bare Ru(0001) versus methylated amorphous SiO2 (a model of SiOCH), with 2.8 Si-CH3 and 1.4 OH per nm², initial uptake of bis(ethylcyclopentadienyl)ruthenium after the inhibitor hexamethyldisilazane (100 Pa; a layer with a one-molecule gap in each cell wherever it stays, which leaves SiOCH with none), precursor partial pressure 10 Pa
functional: transition-state theory on optB88-vdW//r2SCAN+rVV10 (no better than guessing on published processes)
remark: r2SCAN+rVV10 missed its lab check on sticking probabilities; first steps on ideal surfaces, not a film's selectivity; one patch of a glass that a learned potential made; the limits are for a further step that takes 1 s or no time; the slab may have a lower form; this approach missed its lab check on selectivity; uptake on Ru(0001) may be too high; uptake on SiOCH may be too high
lower bound on log10(r_uptake on Ru(0001) / r_uptake on SiOCH) at 150 °C: 14.4
upper limit of log10 of the uptake rate on Ru(0001) over that on SiOCH at 150 °C: 18.1